First-principles data

At the r²SCAN level, Mg6Ni16P7 [Fm-3m] shows an atomic volume of 11.7 Å3/atom.
At the r2SCAN+rVV10 level, Bi2C3Ga2Zr6 [P-3m1] shows a ρ_calc of 7.67 g/cm³, an atomization energy per atom of 6.18 eV per atom and a D(E_F) of 0.314 per eV per atom.
According to r2SCAN+rVV10, the BiTiZr (0 0 1) surface [I4/mmm] has an E_surf of 1.24 J/m^2.
According to r²SCAN, AgB3KLa2NaO9 [Ima2] has a magnetization M of 0.00 μB/atom.